formula, symmetry, functional, remark, ΔHf [eV atom⁻¹]
barium strontium tin telluride BaSr3Sn2Te6, P1, GGA-PBEsol, -, -1.22
MnAs2F12, P-1, r²SCAN, doubtful: it includes the strain energy of another functional's geometry, -2.41
platinum tin vanadium selenide PtSnV2Se8, C2/m, LDA, doubtful: it includes the strain energy of another functional's geometry, -0.42
Ti7Sn4, R-3m, r2SCAN-L, doubtful: it includes the strain energy of another functional's geometry, -0.29
MoPt2Se2S3Te, P1, r2SCAN+rVV10, -, -0.40
Sc4Pt2AuAg, R-3m, HSE, doubtful: it includes the strain energy of another functional's geometry, -0.99
gold gallium germanide Au5Ga2Ge2, C2/m, PET-OMAD-S (machine-learned potential), -, -0.07
Ba4Sr4SiGe3, P-43m, GGA-PBEsol, -, -0.43
Mg-Pd-Au compound Mg2PdAu6, C2/m, LDA, doubtful: it includes the strain energy of another functional's geometry, -0.40
InSb2Se, P-1, OFR2, doubtful: it includes the strain energy of another functional's geometry, -0.22
ordered Sb2Se1.5Te1.5, Immm, SevenNet-l3i5 (machine-learned potential), -, -0.05
barium copper nickel phosphide Ba2CuNi3P8, P-4m2, GGA-PBEsol, -, -0.68